{"formula": "the reaction RhO(CH2CHCHCH2)* → RhO* + CH2CHCHCH2* on Rh(100)", "xc": "harmonic transition-state theory on RPBE//rev-vdW-DF2", "log10(kf/s⁻¹) at 200 °C": 7.5, "log10(kf/s⁻¹) at 300 °C": 8.4, "log10(kf/s⁻¹) at 400 °C": 9.1, "log10 of the site-normalized backward rate constant in s⁻¹ at unit coverages, 300 °C": 7.8}
{"formula": "diffusion of the pair of substitutional S and a vacancy on Ni sites along the Σ5 (310)[001] symmetric tilt grain boundary in fluorite NiSi2", "xc": "DFT (r2SCAN)", "remark": "not checked against measurements; the defect's lowest form includes an antisite, and might come apart", "energy change on moving the defect from bulk NiSi2 to the boundary (negative if energetically favourable) [eV]": -2.99}
{"formula": "(-111)-oriented monoclinic ZrO2 after surface hydroxylation (4.5 × 10¹⁴ OH/cm² in bridging sites)", "case": "C atom (in C4H12N2Zr; bonded to 3 H and N; one of 4 alike) of the adsorbed product of the step O-H* + O-Zr(NMe2)3* → (O)2Zr(NMe2)2* + HNMe2 (earlier: Zr(NMe2)4 binds at O-H and loses NMe2 as HNMe2), coverage 0.75 per nm²", "xc": "HSE06 ΔSCF on r²SCAN+rVV10 geometries", "remark": "its lab check passed, but had no case like this; the product may have lower forms", "binding energy Eb of the carbon 1s level with respect to the vacuum level of the surface without adsorbates (calibrated to one measured line) [eV]": 290.09}
{"formula": "intermediate in the aqueous oxidation of the Si-Sb bond of SiH2(OH)-SbH2 (a cluster model of antimony-doped silicon) by peracetic acid", "case": "3 further explicit waters, etchant at 1 mol/L, multistep oxidation; at this point: adduct", "xc": "ωB97M-V/SMD//B3LYP-D4", "Wiberg bond index of the Si–Sb bond to the leaving group": 0.85, "intrinsic atomic orbital partial charge on the central silicon atom [e]": 0.95, "IAO charge q(Sb) of the leaving atom [e]": 0.08}
{"formula": "amorphous In-Ga-Zn oxide (In:Ga:Zn = 3:2:1)", "case": "In atom (bonded to 6 O; 3.75 Å from the defect) at interstitial H (charge +1; as a hydroxyl; nearest metals Ga at 2.5 Å, In at 2.6 Å, In at 2.8 Å, In at 3.1 Å and In at 3.3 Å)", "xc": "LAK on r²SCAN geometries", "remark": "such values missed their lab check, which had only other elements; a learned potential made the glass", "¹¹⁵In quadrupole coupling C_Q (eQV_zz/h) [MHz]": -243}
{"formula": "wurtzite AlN", "sg": "P63mc", "case": "Ir on Al's site, charge -1, spin 3/2, about C3v symmetry", "xc": "hybrid DFT (HSE06)", "integrated spin density summed over all Al sites [electrons]": 0.23, "integrated spin density summed over all Ir sites [electrons]": 1.95, "integrated spin density summed over all N sites [electrons]": 0.82}
{"formula": "monoclinic (P21/c) ZrO2 with La on 6.25% and Sc on 6.25% of cation sites and compensating vacancies on 3.12% of O sites", "case": "stress-free, one quasi-random Zr28La2Sc2O62 cell", "xc": "r²SCAN+rVV10", "remark": "not checked against measurements", "minimum pseudocubic lattice parameter [Å]": 5.160, "intermediate axis length of the pseudocubic unit cell [Å]": 5.235, "longest pseudocubic axis [Å]": 5.300}
{"formula": "gaseous WO2(OtBu)2", "case": "name: bis(tert-butoxo)dioxotungsten", "xc": "binary-encounter-Bethe (BEB) theory on Hartree-Fock orbitals with an ωB97M-V threshold", "remark": "not checked against measurements", "total cross section for ionization by electron impact at 12 eV [Å²]": 0.138, "total cross section for ionization by electron impact at 15 eV [Å²]": 1.35, "total cross section for ionization by electron impact at 20 eV [Å²]": 6.88, "total cross section for ionization by electron impact at 30 eV [Å²]": 16.3, "total cross section for ionization by electron impact at 50 eV [Å²]": 25.2, "total cross section for ionization by electron impact at 70 eV [Å²]": 27.9}
{"formula": "amorphous In-Ga-Zn-O (In:Ga:Zn = 1:2:1)", "case": "O atom (bonded to 2 Ga and 1 Zn; 3.43 Å from the defect) at an O vacancy (charge 0; the missing O was bonded to 1 In and 3 Ga; nearest metals Ga at 1.4 Å, In at 2.0 Å, Ga at 2.3 Å, Ga at 2.6 Å and Ga at 3.5 Å)", "xc": "LAK on r²SCAN geometries", "remark": "such values missed their lab check; a learned potential made the glass", "¹⁷O quadrupolar coupling constant C_Q [MHz]": 4.41}
{"formula": "zinc blende ZnS", "case": "zinc-site vacancy, net spin 1 μB at charge +1 and 0 μB at charge 0", "xc": "DFT (r2SCAN)", "remark": "the spin is unsure; one charge would lose its carrier to a band; such barriers missed their lab check, and real ones can be far lower", "classical hole capture barrier at charge 0 from the configuration coordinate diagram [eV]": 0.06}
{"formula": "zinc-blende GaAs", "sg": "F-43m", "case": "Pd on Ga's site, in its lowest form at each charge", "xc": "DFT (r2SCAN)", "remark": "the spin is unsure", "E(+1/0) - E_VBM [eV]": 0.03, "d(ET − EV)/dp, +1/0 level [meV/GPa]": 0, "pressure coefficient of the (+1/0) transition level relative to the conduction band, as depth below the CBM [meV/GPa]": 111}
{"formula": "amorphous TiSi2O6", "case": "one triplet O2 molecule, at one cell's lowest site, centred 3.09 Å from the nearest atom of the undisturbed glass, closest contact O to O 3.04 Å, at rest", "xc": "r²SCAN+rVV10", "remark": "a learned potential made the glass; the search can miss sites where the gas takes an electron or reacts", "q_Bader(molecule) [e]": -0.02, "retained fraction of the free molecule's spin moment, m/m_free": 0.99, "bond distance within the molecule [Å]": 1.225, "max. atomic displ. (host atoms) [Å]": 0.02, "E_strain (glass) [eV]": 0.00}